HSE12 gives the (1 1 0) GaPdRhZn surface in P4mm (film thickness 8.6 Å) an E_vac − E_F of 4.77 eV. HSE06 predicts that the (11-20) surface of CaPdAgZn in R3m (8.8 Å film) has an E_vac − E_F of 3.67 eV. LDA gives the (110) surface of half-Heusler ZrPdGe in F-43m (10.8 Å film) an E_vac − E_F of 4.28 eV. r2SCAN gives the (001) surface of Ru2Si in C2/m (10.8 Å film) an E_vac − E_F of 4.59 eV. HSE06 predicts that the (10-10) AlLa6Te2 surface in P-62m (film thickness 22.4 Å) has an E_vac − E_F of 2.96 eV. r²SCAN+D3(BJ) gives a Bi atom occupying a Se lattice site (next to 3 Pd) in a sheet of PdSe3Sn (1-in-12 replacement) (remark: doubtful) an E_vac − E_F of 5.47 eV. PBEsol predicts that the (110) surface of NiAs-type IrSn in P63/mmc (10.4 Å film) has an E_vac − E_F of 4.47 eV. r²SCAN+SOC predicts that the (1 0 0) AsFe2Ni surface in I4/mmm (film thickness 3.5 Å) has an E_vac − E_F of 4.29 eV.